Relaxed structures from a DFT study of W substituting for Ru at the coincidence interface of RuAl(110) with N-terminated TiN(111)

They can include metastable forms and reference structures, such as a clean host or a free molecule. Learned potentials proposed many of the starting structures, and made any amorphous part.

A slab (Al78N84Ru77Ti63W), relaxed in r2SCAN with the first 68 atoms held:
303
Lattice="-2.9827 8.4365 0 -17.8964 -4.2182 0 0 0 32.23" pbc="T T F"
Ti -1.321 0.802 12.336
Ti -6.276 -0.769 12.412
Ti -9.238 -0.168 12.442
Ti -15.205 1.019 12.412
Ti -4.257 1.421 12.355
Ti -18.213 1.636 12.414
Ti -8.235 4.855 12.425
Ti -11.225 5.445 12.398
Ti -3.301 6.458 12.401
Ti -11.24 -2.417 12.469
Ti -17.233 -1.185 12.519
Ti -12.188 0.432 12.473
Ti -7.21 2.055 12.483
Ti -10.185 2.658 12.524
Ti -13.209 3.204 12.53
Ti -16.2 3.789 12.487
Ti -5.223 4.242 12.515
Ti -19.212 4.401 12.464
Ti -6.272 7.06 12.455
Ti -14.247 -1.791 12.582
Ti -2.273 3.633 12.556
N -3.921 3.05 13.396
N -17.866 3.3 13.392
N -6.909 3.782 13.394
N -1.998 5.39 13.387
N -2.969 8.17 13.4
N -2.942 0.342 13.499
N -0.981 2.365 13.473
N -14.887 2.618 13.476
N -9.933 4.431 13.505
N -4.916 5.973 13.455
N -12.853 -2.908 13.636
N -15.898 -2.361 13.563
N -10.828 -0.698 13.597
N -16.986 0.495 13.564
N -5.899 0.877 13.577
N -8.864 1.602 13.601
N -11.845 2.06 13.577
N -12.892 4.904 13.593
N -7.933 -1.406 13.687
N -13.88 -0.031 13.684
N -7.905 6.545 13.69
Ru -12.301 -0.96 15.003
Ru -15.267 -0.964 15.062
Ru -9.402 -0.799 15.101
Ru -6.415 -0.804 15.058
Al -1.974 1.276 15.077
Ru -9.4 3.31 15.141
Ru -12.399 3.364 15.148
Al -10.833 5.459 15.139
Al -16.813 -3.007 15.232
Ru -18.279 -0.886 15.155
Al -13.861 1.266 15.199
Al -10.934 1.277 15.225
Ru -6.46 3.392 15.242
Ru -6.472 7.604 15.171
Al -13.825 -3.034 15.338
Al -16.813 1.253 15.299
Al -7.927 1.266 15.298
Al -4.974 1.277 15.258
Ru -18.278 3.332 15.291
Ru -3.528 3.348 15.3
Ru -15.349 3.351 15.258
Al -13.794 5.417 15.286
Al -1.943 5.439 15.27
Al -7.901 5.463 15.307
Al -4.966 5.511 15.307
Ru -3.383 7.598 15.253
W -3.274 6.444 5.522
N -2.005 5.369 6.319
N -4.863 5.944 6.31
N -2.955 8.062 6.327
N -12.887 -2.905 6.55
N -15.884 -2.32 6.532
N -7.933 -1.302 6.533
N -2.937 0.283 6.532
N -16.872 0.506 6.518
N -5.951 0.909 6.502
N -8.926 1.514 6.541
N -0.941 2.512 6.5
N -14.869 2.716 6.548
N -3.941 3.15 6.547
N -6.928 3.736 6.507
N -9.921 4.319 6.529
N -7.918 6.524 6.506
N -10.907 -0.695 6.553
N -13.886 -0.1 6.553
N -11.899 2.109 6.559
N -17.87 3.312 6.572
N -12.898 4.924 6.554
Ti -14.514 -3.391 7.322
Ti -17.508 -2.801 7.322
Ti -9.584 -1.812 7.308
Ti -12.547 -1.202 7.323
Ti -15.528 -0.609 7.302
Ti -4.656 -0.202 7.274
Ti -18.482 -0.016 7.294
Ti -7.613 0.395 7.3
Ti -10.571 1 7.328
Ti -13.539 1.598 7.324
Ti -2.601 2.014 7.261
Ti -16.489 2.197 7.31
Ti -5.635 2.597 7.276
Ti -8.599 3.212 7.294
Ti -11.573 3.809 7.315
Ti -14.54 4.418 7.325
Ti -6.633 5.416 7.289
Ti -9.598 6.015 7.282
Ti -19.351 2.83 7.532
Ti -4.739 7.707 7.516
Ti -3.64 4.672 7.591
N -1.299 0.83 8.749
N -6.259 7.036 8.749
N -11.235 -2.388 8.843
N -14.221 -1.798 8.829
N -17.21 -1.184 8.765
N -6.257 -0.772 8.788
N -9.249 -0.169 8.828
N -12.233 0.418 8.846
N -15.221 1.019 8.824
N -4.291 1.423 8.796
N -18.206 1.617 8.775
N -7.248 2.038 8.807
N -10.234 2.636 8.837
N -13.215 3.232 8.846
N -2.288 3.64 8.752
N -16.195 3.838 8.835
N -5.275 4.254 8.763
N -19.202 4.445 8.781
N -8.245 4.845 8.781
N -11.229 5.444 8.82
N -3.288 6.442 8.817
Ti -2.991 0.292 9.915
Ti -16.872 0.493 9.927
Ti -5.965 0.892 9.939
Ti -1.017 2.496 9.907
Ti -6.897 3.721 9.942
Ti -9.897 4.329 9.938
Ti -7.929 6.544 9.929
Ti -2.944 8.094 9.949
Ti -12.873 -2.905 10.003
Ti -15.868 -2.335 9.969
Ti -7.932 -1.316 9.969
Ti -10.867 -0.716 9.986
Ti -13.85 -0.133 9.987
Ti -8.909 1.511 10
Ti -11.889 2.104 9.995
Ti -14.869 2.705 9.969
Ti -3.96 3.081 9.963
Ti -17.83 3.305 9.965
Ti -12.889 4.932 9.976
Ti -1.965 5.319 9.996
Ti -4.947 5.924 9.994
N -17.529 -2.846 11.128
N -2.623 1.973 11.143
N -19.523 2.787 11.14
N -4.635 7.591 11.128
N -9.573 -1.839 11.204
N -12.561 -1.252 11.245
N -15.544 -0.675 11.22
N -4.627 -0.256 11.169
N -18.527 -0.069 11.169
N -7.583 0.37 11.205
N -10.565 0.978 11.221
N -13.552 1.543 11.204
N -16.528 2.151 11.175
N -5.611 2.574 11.168
N -8.583 3.198 11.181
N -11.56 3.769 11.198
N -14.53 4.357 11.215
N -3.617 4.762 11.155
N -17.509 5.003 11.2
N -6.598 5.401 11.152
N -9.564 6.003 11.159
Ru -15.321 1.197 17.249
Ru -12.37 1.199 17.226
Ru -0.472 1.224 17.234
Ru -9.418 5.465 17.225
Ru -15.368 -2.995 17.287
Al -16.834 -0.891 17.315
Al -13.865 -0.896 17.307
Al -10.889 -0.878 17.327
Al -7.873 -0.871 17.342
Al -4.921 -0.865 17.344
Ru -18.33 1.224 17.278
Ru -9.406 1.203 17.277
Ru -6.417 1.23 17.291
Ru -3.414 1.257 17.25
Al -13.822 3.338 17.312
Al -10.876 3.333 17.272
Al -7.934 3.339 17.343
Al -1.893 3.347 17.339
Ru -3.436 5.445 17.285
Ru -15.323 5.467 17.299
Ru -12.342 5.481 17.252
Ru -6.434 5.461 17.319
Al -4.966 7.56 17.332
Al -19.859 3.333 17.376
Al -16.822 3.336 17.385
Al -4.945 3.35 17.417
Al -16.871 -2.994 19.393
Al -13.862 -2.997 19.41
Ru -18.336 -0.885 19.425
Ru -15.352 -0.887 19.403
Ru -12.374 -0.884 19.41
Ru -9.39 -0.881 19.423
Ru -6.409 -0.875 19.423
Al -16.836 1.226 19.39
Al -13.851 1.226 19.389
Al -10.892 1.224 19.396
Al -7.911 1.228 19.415
Al -4.902 1.236 19.407
Al -1.936 1.231 19.395
Ru -18.344 3.338 19.439
Ru -15.335 3.336 19.414
Ru -12.359 3.333 19.384
Ru -9.407 3.335 19.401
Ru -6.428 3.334 19.45
Ru -3.417 3.338 19.441
Al -13.839 5.443 19.409
Al -10.878 5.448 19.398
Al -7.926 5.449 19.401
Al -4.916 5.445 19.425
Al -1.941 5.448 19.417
Ru -6.411 7.563 19.435
Ru -3.441 7.558 19.43
Ru -15.36 -2.997 21.52
Al -16.84 -0.887 21.521
Al -13.865 -0.891 21.517
Al -10.883 -0.887 21.519
Al -7.902 -0.879 21.525
Al -4.921 -0.877 21.532
Ru -18.329 1.226 21.518
Ru -15.346 1.223 21.514
Ru -12.374 1.22 21.521
Ru -9.401 1.224 21.526
Ru -6.41 1.229 21.528
Ru -3.421 1.227 21.531
Ru -0.447 1.23 21.526
Al -19.844 3.33 21.537
Al -16.835 3.334 21.514
Al -13.848 3.332 21.507
Al -10.889 3.334 21.512
Al -7.923 3.334 21.527
Al -4.91 3.339 21.541
Al -1.936 3.341 21.543
Ru -15.347 5.442 21.523
Ru -12.367 5.444 21.526
Ru -9.4 5.448 21.526
Ru -6.421 5.443 21.524
Al -4.914 7.551 21.545
Ru -3.429 5.445 21.565
Al -16.836 -2.993 23.631
Al -13.861 -2.999 23.618
Ru -18.33 -0.881 23.615
Ru -15.346 -0.889 23.615
Ru -12.372 -0.891 23.613
Ru -9.395 -0.882 23.617
Ru -6.419 -0.881 23.623
Al -19.808 1.222 23.626
Al -16.831 1.222 23.61
Al -13.861 1.222 23.631
Al -10.891 1.222 23.631
Al -7.907 1.228 23.625
Al -4.929 1.224 23.636
Al -1.933 1.225 23.645
Ru -18.327 3.325 23.608
Ru -15.343 3.334 23.608
Ru -12.373 3.332 23.611
Ru -9.406 3.331 23.617
Ru -6.422 3.34 23.614
Al -13.857 5.442 23.629
Al -10.885 5.443 23.641
Al -7.916 5.444 23.621
Al -4.941 5.445 23.631
Ru -6.416 7.55 23.62
Ru -3.429 3.347 23.688
Ru -3.423 7.541 23.686
Ru -15.324 -2.984 25.727
Al -16.833 -0.918 25.7
Al -13.855 -0.872 25.702
Al -10.886 -0.887 25.705
Al -7.913 -0.899 25.708
Al -4.93 -0.855 25.706
Ru -18.288 1.22 25.696
Ru -15.361 1.223 25.722
Ru -12.376 1.226 25.729
Ru -9.402 1.215 25.724
Ru -6.44 1.211 25.732
Ru -0.42 1.181 25.73
Ru -3.447 1.266 25.732
Al -13.866 3.332 25.7
Al -10.886 3.334 25.705
Al -7.924 3.314 25.698
Al -4.998 3.302 25.693
Al -1.856 3.281 25.694
Al -19.748 3.363 25.689
Al -16.825 3.35 25.69
Ru -15.352 5.448 25.717
Ru -12.375 5.439 25.731
Ru -9.388 5.444 25.732
Ru -6.456 5.444 25.703
Al -4.992 7.602 25.697

A slab (Al78N84Ru77Ti63W), relaxed in r2SCAN with the first 68 atoms held:
303
Lattice="-2.9827 8.4365 0 -17.8964 -4.2182 0 0 0 32.23" pbc="T T F"
Ti -1.321 0.802 12.336
Ti -6.276 -0.769 12.412
Ti -9.238 -0.168 12.442
Ti -15.205 1.019 12.412
Ti -4.257 1.421 12.355
Ti -18.213 1.636 12.414
Ti -8.235 4.855 12.425
Ti -11.225 5.445 12.398
Ti -3.301 6.458 12.401
Ti -11.24 -2.417 12.469
Ti -17.233 -1.185 12.519
Ti -12.188 0.432 12.473
Ti -7.21 2.055 12.483
Ti -10.185 2.658 12.524
Ti -13.209 3.204 12.53
Ti -16.2 3.789 12.487
Ti -5.223 4.242 12.515
Ti -19.212 4.401 12.464
Ti -6.272 7.06 12.455
Ti -14.247 -1.791 12.582
Ti -2.273 3.633 12.556
N -3.921 3.05 13.396
N -17.866 3.3 13.392
N -6.909 3.782 13.394
N -1.998 5.39 13.387
N -2.969 8.17 13.4
N -2.942 0.342 13.499
N -0.981 2.365 13.473
N -14.887 2.618 13.476
N -9.933 4.431 13.505
N -4.916 5.973 13.455
N -12.853 -2.908 13.636
N -15.898 -2.361 13.563
N -10.828 -0.698 13.597
N -16.986 0.495 13.564
N -5.899 0.877 13.577
N -8.864 1.602 13.601
N -11.845 2.06 13.577
N -12.892 4.904 13.593
N -7.933 -1.406 13.687
N -13.88 -0.031 13.684
N -7.905 6.545 13.69
Ru -12.301 -0.96 15.003
Ru -15.267 -0.964 15.062
Ru -9.402 -0.799 15.101
Ru -6.415 -0.804 15.058
Al -1.974 1.276 15.077
Ru -9.4 3.31 15.141
Ru -12.399 3.364 15.148
Al -10.833 5.459 15.139
Al -16.813 -3.007 15.232
Ru -18.279 -0.886 15.155
Al -13.861 1.266 15.199
Al -10.934 1.277 15.225
Ru -6.46 3.392 15.242
Ru -6.472 7.604 15.171
Al -13.825 -3.034 15.338
Al -16.813 1.253 15.299
Al -7.927 1.266 15.298
Al -4.974 1.277 15.258
Ru -18.278 3.332 15.291
Ru -3.528 3.348 15.3
Ru -15.349 3.351 15.258
Al -13.794 5.417 15.286
Al -1.943 5.439 15.27
Al -7.901 5.463 15.307
Al -4.966 5.511 15.307
Ru -3.383 7.598 15.253
N -15.862 -2.291 6.54
N -7.932 -1.292 6.541
N -2.956 0.321 6.5
N -16.857 0.519 6.537
N -5.947 0.921 6.52
N -8.925 1.519 6.549
N -0.954 2.533 6.512
N -3.948 3.134 6.51
N -17.85 3.335 6.534
N -6.937 3.729 6.522
N -9.92 4.326 6.541
N -1.95 5.342 6.513
N -4.942 5.941 6.506
N -7.933 6.54 6.517
N -2.943 8.158 6.506
N -12.888 -2.898 6.559
N -10.907 -0.689 6.56
N -13.879 -0.087 6.559
N -11.898 2.117 6.563
N -14.872 2.725 6.558
N -12.898 4.932 6.558
Ti -2.616 2.022 7.247
Ti -4.607 7.644 7.237
Ti -14.541 -3.407 7.305
Ti -17.523 -2.799 7.264
Ti -9.58 -1.804 7.302
Ti -12.555 -1.2 7.317
Ti -15.535 -0.594 7.3
Ti -4.616 -0.191 7.251
Ti -18.522 0.012 7.269
Ti -7.596 0.407 7.293
Ti -10.57 1.007 7.322
Ti -13.548 1.609 7.317
Ti -16.531 2.217 7.289
Ti -5.604 2.622 7.268
Ti -19.515 2.823 7.255
Ti -8.588 3.219 7.293
Ti -11.57 3.818 7.309
Ti -14.55 4.423 7.316
Ti -3.613 4.832 7.263
Ti -6.6 5.428 7.264
Ti -9.584 6.028 7.278
N -17.191 -1.181 8.83
N -6.275 -0.77 8.814
N -9.256 -0.168 8.844
N -1.297 0.831 8.791
N -4.285 1.434 8.798
N -18.181 1.627 8.824
N -7.264 2.037 8.829
N -2.278 3.647 8.799
N -16.194 3.843 8.845
N -5.275 4.248 8.796
N -19.182 4.446 8.815
N -8.261 4.843 8.814
N -11.241 5.444 8.837
N -3.276 6.45 8.797
N -6.273 7.054 8.795
N -11.236 -2.387 8.858
N -14.208 -1.79 8.858
N -12.23 0.42 8.86
N -15.201 1.017 8.852
N -10.243 2.635 8.852
N -13.215 3.235 8.858
Ti -2.967 0.286 9.872
Ti -16.838 0.49 9.937
Ti -5.959 0.901 9.931
Ti -0.97 2.51 9.912
Ti -3.957 3.106 9.932
Ti -17.835 3.295 9.937
Ti -6.926 3.72 9.95
Ti -9.91 4.327 9.944
Ti -1.953 5.313 9.922
Ti -4.971 5.923 9.925
Ti -7.962 6.531 9.937
Ti -2.923 8.119 9.873
Ti -12.879 -2.907 9.996
Ti -15.857 -2.312 9.978
Ti -7.938 -1.311 9.962
Ti -10.868 -0.714 9.985
Ti -13.838 -0.125 9.979
Ti -8.911 1.514 9.996
Ti -11.892 2.108 9.993
Ti -14.867 2.703 9.969
Ti -12.897 4.932 9.97
N -17.523 -2.855 11.131
N -2.616 1.968 11.119
N -19.529 2.787 11.119
N -3.614 4.775 11.133
N -6.596 5.405 11.148
N -4.628 7.59 11.108
N -9.574 -1.838 11.206
N -12.56 -1.253 11.249
N -15.541 -0.675 11.23
N -4.615 -0.252 11.157
N -18.524 -0.066 11.171
N -7.584 0.371 11.21
N -10.566 0.978 11.226
N -13.549 1.544 11.211
N -16.536 2.159 11.172
N -5.601 2.583 11.156
N -8.591 3.196 11.189
N -11.568 3.767 11.205
N -14.531 4.357 11.218
N -17.51 4.993 11.195
N -9.571 6.003 11.164
Ru -12.37 1.203 17.228
Ru -0.472 1.228 17.233
Ru -3.415 1.258 17.248
Ru -9.42 5.464 17.226
Ru -15.365 -2.99 17.287
Al -16.831 -0.887 17.311
Al -13.861 -0.892 17.315
Al -10.893 -0.877 17.336
Al -7.874 -0.871 17.344
Al -4.929 -0.864 17.341
Ru -18.328 1.23 17.275
Ru -15.318 1.2 17.252
Ru -9.409 1.201 17.279
Ru -6.417 1.23 17.29
Al -13.823 3.341 17.318
Al -10.879 3.333 17.277
Al -7.938 3.338 17.341
Al -1.89 3.35 17.335
Ru -3.435 5.448 17.283
Ru -15.323 5.469 17.3
Ru -12.344 5.483 17.256
Ru -6.438 5.46 17.316
Al -4.97 7.563 17.322
Al -19.856 3.337 17.372
Al -16.816 3.341 17.387
Al -4.945 3.352 17.412
Al -16.873 -2.991 19.383
Al -13.851 -2.987 19.422
Ru -18.33 -0.876 19.421
Ru -15.361 -0.881 19.405
Ru -12.374 -0.877 19.425
Ru -9.386 -0.88 19.427
Ru -6.41 -0.875 19.43
Al -16.836 1.24 19.394
Al -13.849 1.23 19.408
Al -10.9 1.225 19.41
Al -7.905 1.23 19.409
Al -4.907 1.238 19.403
Al -1.936 1.236 19.388
Ru -18.341 3.347 19.431
Ru -15.333 3.347 19.419
Ru -12.362 3.334 19.389
Ru -9.407 3.336 19.4
Ru -6.427 3.336 19.439
Ru -3.413 3.341 19.434
Al -10.876 5.446 19.401
Al -7.928 5.448 19.405
Al -4.924 5.446 19.411
Al -13.849 5.45 19.425
Al -1.932 5.456 19.408
Ru -6.416 7.564 19.423
Ru -3.449 7.562 19.419
Ru -15.377 -2.987 21.506
Al -16.83 -0.875 21.549
Al -13.885 -0.88 21.515
Al -10.867 -0.882 21.522
Al -4.917 -0.877 21.531
Ru -18.337 1.23 21.525
Ru -15.364 1.234 21.513
Ru -9.381 1.227 21.512
Ru -6.407 1.226 21.533
Ru -3.423 1.235 21.526
Ru -0.449 1.238 21.524
Al -19.847 3.339 21.51
Al -16.844 3.348 21.513
Al -13.852 3.337 21.517
Al -10.882 3.33 21.513
Al -7.908 3.339 21.517
Al -4.918 3.338 21.521
Al -1.93 3.346 21.528
Ru -12.358 5.442 21.521
Ru -6.413 5.45 21.524
Ru -3.434 5.448 21.524
Ru -9.392 5.452 21.534
Al -4.925 7.561 21.526
Al -7.915 -0.881 21.554
Ru -12.373 1.189 21.581
Ru -15.353 5.489 21.587
Al -13.997 -3.073 23.594
Al -16.853 -2.98 23.628
Ru -18.337 -0.877 23.616
Ru -6.41 -0.879 23.623
Al -16.835 1.225 23.633
Al -7.9 1.223 23.633
Al -4.919 1.226 23.632
Al -1.932 1.236 23.632
Al -13.983 1.33 23.607
Al -10.756 1.311 23.602
Ru -18.375 3.296 23.607
Ru -12.348 3.283 23.634
Ru -6.404 3.338 23.613
Ru -3.432 3.335 23.62
Ru -15.38 3.396 23.632
Ru -9.36 3.38 23.616
Al -13.745 5.349 23.611
Al -4.921 5.449 23.627
Al -1.953 5.428 23.627
Al -10.892 5.453 23.643
Al -7.884 5.468 23.637
Ru -6.405 7.566 23.623
Ru -3.434 7.558 23.612
Ru -15.27 -0.876 23.667
Ru -9.474 -0.884 23.671
W -12.379 -0.883 23.974
Ru -12.381 -2.695 25.57
Ru -12.372 0.934 25.571
Ru -15.412 -3.011 25.747
Al -16.895 -0.862 25.709
Al -7.855 -0.895 25.714
Al -4.923 -0.893 25.711
Ru -6.397 1.234 25.73
Ru -3.426 1.229 25.724
Ru -0.453 1.225 25.729
Ru -18.344 1.265 25.717
Al -19.869 3.327 25.707
Al -13.865 3.339 25.677
Al -10.869 3.282 25.695
Al -7.863 3.348 25.712
Al -4.913 3.337 25.706
Al -16.867 3.395 25.688
Al -1.927 3.35 25.705
Ru -9.388 5.413 25.728
Ru -6.395 5.449 25.731
Ru -3.439 5.441 25.725
Al -4.921 7.556 25.706
Ru -15.396 1.287 25.762
Ru -9.34 1.251 25.755
Ru -12.336 5.394 25.767
Al -14.174 -0.873 26.063
Al -10.58 -0.887 26.062

A slab (Al78N84Ru77Ti63W), relaxed in r2SCAN with the first 68 atoms held:
303
Lattice="-2.9827 8.4365 0 -17.8964 -4.2182 0 0 0 32.23" pbc="T T F"
Ti -1.321 0.802 12.336
Ti -6.276 -0.769 12.412
Ti -9.238 -0.168 12.442
Ti -15.205 1.019 12.412
Ti -4.257 1.421 12.355
Ti -18.213 1.636 12.414
Ti -8.235 4.855 12.425
Ti -11.225 5.445 12.398
Ti -3.301 6.458 12.401
Ti -11.24 -2.417 12.469
Ti -17.233 -1.185 12.519
Ti -12.188 0.432 12.473
Ti -7.21 2.055 12.483
Ti -10.185 2.658 12.524
Ti -13.209 3.204 12.53
Ti -16.2 3.789 12.487
Ti -5.223 4.242 12.515
Ti -19.212 4.401 12.464
Ti -6.272 7.06 12.455
Ti -14.247 -1.791 12.582
Ti -2.273 3.633 12.556
N -3.921 3.05 13.396
N -17.866 3.3 13.392
N -6.909 3.782 13.394
N -1.998 5.39 13.387
N -2.969 8.17 13.4
N -2.942 0.342 13.499
N -0.981 2.365 13.473
N -14.887 2.618 13.476
N -9.933 4.431 13.505
N -4.916 5.973 13.455
N -12.853 -2.908 13.636
N -15.898 -2.361 13.563
N -10.828 -0.698 13.597
N -16.986 0.495 13.564
N -5.899 0.877 13.577
N -8.864 1.602 13.601
N -11.845 2.06 13.577
N -12.892 4.904 13.593
N -7.933 -1.406 13.687
N -13.88 -0.031 13.684
N -7.905 6.545 13.69
Ru -12.301 -0.96 15.003
Ru -15.267 -0.964 15.062
Ru -9.402 -0.799 15.101
Ru -6.415 -0.804 15.058
Al -1.974 1.276 15.077
Ru -9.4 3.31 15.141
Ru -12.399 3.364 15.148
Al -10.833 5.459 15.139
Al -16.813 -3.007 15.232
Ru -18.279 -0.886 15.155
Al -13.861 1.266 15.199
Al -10.934 1.277 15.225
Ru -6.46 3.392 15.242
Ru -6.472 7.604 15.171
Al -13.825 -3.034 15.338
Al -16.813 1.253 15.299
Al -7.927 1.266 15.298
Al -4.974 1.277 15.258
Ru -18.278 3.332 15.291
Ru -3.528 3.348 15.3
Ru -15.349 3.351 15.258
Al -13.794 5.417 15.286
Al -1.943 5.439 15.27
Al -7.901 5.463 15.307
Al -4.966 5.511 15.307
Ru -3.383 7.598 15.253
N -15.862 -2.292 6.54
N -7.933 -1.293 6.54
N -2.956 0.32 6.5
N -16.857 0.518 6.537
N -5.948 0.921 6.52
N -8.925 1.518 6.549
N -0.954 2.532 6.512
N -3.948 3.133 6.51
N -17.85 3.334 6.534
N -6.938 3.728 6.522
N -9.92 4.325 6.54
N -1.95 5.341 6.513
N -4.942 5.94 6.506
N -7.933 6.539 6.517
N -2.943 8.157 6.505
N -12.888 -2.899 6.559
N -10.907 -0.69 6.559
N -13.879 -0.088 6.559
N -11.898 2.116 6.563
N -14.872 2.724 6.558
N -12.898 4.931 6.558
Ti -2.617 2.021 7.247
Ti -4.607 7.643 7.237
Ti -14.542 -3.408 7.305
Ti -17.524 -2.799 7.264
Ti -9.581 -1.805 7.302
Ti -12.555 -1.201 7.317
Ti -15.535 -0.595 7.299
Ti -4.616 -0.192 7.251
Ti -18.522 0.012 7.269
Ti -7.596 0.406 7.293
Ti -10.57 1.006 7.322
Ti -13.549 1.608 7.317
Ti -16.532 2.216 7.289
Ti -5.604 2.621 7.268
Ti -19.516 2.822 7.255
Ti -8.588 3.218 7.293
Ti -11.57 3.817 7.308
Ti -14.55 4.422 7.316
Ti -3.614 4.831 7.262
Ti -6.6 5.427 7.264
Ti -9.584 6.027 7.277
N -17.191 -1.182 8.83
N -6.275 -0.771 8.814
N -9.256 -0.168 8.844
N -1.297 0.831 8.792
N -4.285 1.433 8.797
N -18.181 1.626 8.824
N -7.264 2.036 8.829
N -2.278 3.647 8.799
N -16.194 3.842 8.845
N -5.276 4.247 8.796
N -19.182 4.445 8.815
N -8.261 4.843 8.814
N -11.241 5.444 8.837
N -3.276 6.45 8.797
N -6.273 7.054 8.795
N -11.236 -2.388 8.858
N -14.208 -1.79 8.858
N -12.23 0.42 8.861
N -15.201 1.017 8.852
N -10.243 2.634 8.852
N -13.215 3.235 8.858
Ti -2.968 0.285 9.872
Ti -16.839 0.49 9.936
Ti -5.959 0.9 9.931
Ti -0.97 2.509 9.912
Ti -3.957 3.105 9.932
Ti -17.835 3.295 9.937
Ti -6.925 3.719 9.95
Ti -9.91 4.327 9.944
Ti -1.953 5.312 9.923
Ti -4.971 5.923 9.925
Ti -7.962 6.53 9.937
Ti -2.923 8.119 9.873
Ti -12.879 -2.907 9.996
Ti -15.857 -2.312 9.978
Ti -7.937 -1.312 9.962
Ti -10.868 -0.714 9.985
Ti -13.838 -0.125 9.979
Ti -8.911 1.513 9.995
Ti -11.892 2.108 9.993
Ti -14.867 2.703 9.969
Ti -12.897 4.931 9.969
N -17.524 -2.856 11.131
N -2.616 1.968 11.119
N -19.529 2.787 11.119
N -3.614 4.774 11.133
N -6.596 5.405 11.148
N -4.628 7.589 11.108
N -9.575 -1.839 11.206
N -12.56 -1.253 11.249
N -15.541 -0.675 11.23
N -4.615 -0.253 11.157
N -18.524 -0.066 11.171
N -7.584 0.371 11.21
N -10.566 0.978 11.226
N -13.549 1.544 11.21
N -16.536 2.158 11.172
N -5.601 2.583 11.156
N -8.591 3.196 11.188
N -11.568 3.766 11.205
N -14.53 4.357 11.218
N -17.51 4.993 11.196
N -9.571 6.003 11.164
Ru -15.316 1.203 17.245
Ru -12.37 1.204 17.227
Ru -0.471 1.232 17.232
Ru -3.414 1.259 17.247
Ru -9.422 5.47 17.222
Ru -15.368 -2.992 17.288
Al -16.831 -0.886 17.315
Al -13.866 -0.891 17.309
Al -10.889 -0.873 17.329
Al -7.872 -0.864 17.345
Al -4.924 -0.859 17.343
Ru -18.33 1.231 17.274
Ru -9.406 1.207 17.279
Ru -6.416 1.237 17.293
Al -13.82 3.345 17.314
Al -10.877 3.337 17.273
Al -7.934 3.343 17.345
Al -1.896 3.351 17.343
Ru -15.324 5.473 17.301
Ru -12.341 5.487 17.254
Ru -6.434 5.466 17.316
Ru -3.436 5.452 17.277
Al -4.964 7.567 17.334
Al -19.86 3.34 17.381
Al -16.822 3.343 17.387
Al -4.943 3.355 17.423
Al -16.873 -2.985 19.401
Al -13.865 -2.987 19.413
Ru -18.331 -0.869 19.419
Ru -15.352 -0.878 19.405
Ru -12.375 -0.873 19.413
Ru -9.388 -0.871 19.426
Ru -6.408 -0.863 19.426
Al -16.808 1.239 19.362
Al -13.855 1.236 19.395
Al -10.897 1.232 19.397
Al -7.907 1.24 19.418
Al -4.899 1.248 19.415
Al -1.936 1.241 19.398
Ru -12.359 3.344 19.389
Ru -9.413 3.34 19.403
Ru -18.341 3.35 19.441
Ru -15.329 3.352 19.417
Al -13.834 5.457 19.41
Al -10.876 5.46 19.404
Al -7.955 5.456 19.371
Al -4.906 5.455 19.412
Al -1.949 5.46 19.405
Ru -6.415 7.569 19.43
Ru -3.444 7.574 19.439
Ru -6.429 3.345 19.452
Ru -3.412 3.344 19.45
Ru -15.365 -2.983 21.525
Al -16.84 -0.886 21.538
Al -13.871 -0.876 21.522
Al -10.883 -0.87 21.519
Al -7.894 -0.86 21.531
Al -4.922 -0.844 21.548
Ru -18.276 1.242 21.453
Ru -15.35 1.24 21.528
Ru -12.379 1.237 21.528
Ru -9.405 1.235 21.522
Ru -6.404 1.249 21.533
Al -19.844 3.35 21.542
Al -10.887 3.348 21.522
Al -7.927 3.338 21.534
Al -16.83 3.364 21.523
Al -13.85 3.35 21.518
Al -4.909 3.353 21.546
Ru -15.342 5.464 21.519
Ru -12.362 5.461 21.534
Ru -9.396 5.463 21.539
Ru -6.474 5.46 21.457
Ru -3.428 5.461 21.546
Ru -0.458 1.231 21.556
Ru -3.41 1.259 21.561
Al -1.929 3.357 21.55
Al -4.919 7.568 21.554
Al -19.628 1.243 23.44
Al -5.121 5.463 23.444
Al -16.847 -2.982 23.646
Al -13.852 -2.968 23.608
Ru -18.341 -0.883 23.646
Ru -15.351 -0.87 23.623
Ru -12.368 -0.862 23.614
Ru -9.398 -0.871 23.619
Ru -6.413 -0.86 23.632
Al -16.84 1.239 23.647
Al -13.873 1.246 23.646
Al -10.884 1.246 23.631
Al -7.916 1.237 23.616
Ru -9.394 3.349 23.624
Ru -6.418 3.339 23.64
Ru -18.331 3.367 23.634
Ru -15.354 3.355 23.615
Ru -12.373 3.353 23.621
Al -13.864 5.458 23.63
Al -1.933 1.245 23.692
Al -4.917 1.254 23.65
Al -10.873 5.46 23.655
Al -7.907 5.468 23.656
Ru -6.404 7.592 23.65
Ru -3.43 3.554 23.847
Ru -3.421 7.371 23.849
W -3.425 5.463 25.444
Ru -15.282 -2.911 25.729
Al -10.885 -0.865 25.704
Al -7.934 -0.912 25.709
Al -4.916 -0.883 25.734
Al -16.845 -0.844 25.728
Al -13.834 -0.814 25.703
Ru -18.511 1.235 25.743
Ru -15.378 1.249 25.743
Ru -9.387 1.238 25.726
Ru -6.481 1.182 25.734
Ru -12.361 1.264 25.729
Al -16.848 3.332 25.711
Al -13.879 3.35 25.705
Al -10.871 3.361 25.71
Al -7.9 3.376 25.718
Ru -12.389 5.446 25.731
Ru -15.366 5.469 25.72
Ru -6.232 5.473 25.748
Ru -18.273 -3.008 25.758
Ru -3.489 1.281 25.761
Al -5.078 3.227 25.817
Al -1.823 3.201 25.832
Al -19.667 3.481 25.814
Ru -9.37 5.462 25.752
Al -5.025 7.727 25.835
